When the neutral v_Cd defect (site 4 of 5) in ZnCd5STe5 (space group No. 156) (simulation box of 36 atoms) is calculated with GAM (remark: doubtful: the moment doesn't fit the electron count, so bands are partly filled on this k-mesh), the total magnetic moment per cell is 0.716 Bohr magnetons and the maximum site-projected spin moment is 0.054 Bohr magnetons.
We ran HSE12 on a SnIn2O5(001) slab (space group No. 63) (15.7-Å-thick slab) and found that its electron affinity is 4.38 eV.
When the (100) surface of K3H2F (space group Immm) (3.9 Å film) is calculated with r²SCAN+rVV10, the electron affinity is 0.42 eV.
When Ge substituting for Si (5-fold site) in YIrSi3 (space group I4mm) (1 in 15) is calculated with r²SCAN, the density of states N(E) averaged over approximately EF ± 0.4 eV is 0.266 states/eV per atom.
We ran BLYP on the neutral Sc_Pd defect (4-fold site) in Pd3HfSc2Ge3 (space group No. 38) (simulation box of 36 atoms) and found that its density of states N(E) averaged over approximately EF ± 0.4 eV is 0.534 states/eV per atom.
When a slab cut parallel to the (100) plane of PtTe5 (around 10 Å in thickness) is calculated with HSE12s+SOC, the density of states N(E) averaged over approximately EF ± 0.2 eV is 0.502 states/eV per atom.
When the Be_Si defect (next to 4 Hf and 4 Si) in hafnium disilicide (space group No. 15) (1 out of 20) is calculated with r²SCAN, the density of states N(E) averaged over approximately EF ± 0.4 eV is 0.188 states/eV per atom.
We ran PBEsol+DMFT on Al3Fe2Ru (space group No. 123) and found that its largest long-lived d-shell local moment in the paramagnetic state is 1.074 Bohr magnetons and its maximum equal-time d-shell moment is 1.936 Bohr magnetons.
When In2Al2Cu2Ag (space group No. 38) is calculated with HSE, the volume is 17.7 Å3/atom.
We ran PET-MAD-S 1.6 (machine-learned potential) on the P_C defect (next to 1 Al) in Al3Y5C4 (space group No. 127) (1 out of 16) and found that its substitutional energy is -0.65 eV.
We ran GGA-PBEsol on IrNaRb2Br6 (space group No. 164) and found that its Debye temperature from elastic constants is 113.7 K.
We ran GGA-PBEsol on Ca2ScOsO6 (space group P21/c) (remark: not the ground state) and found that its maximum site-projected spin moment is 1.472 Bohr magnetons.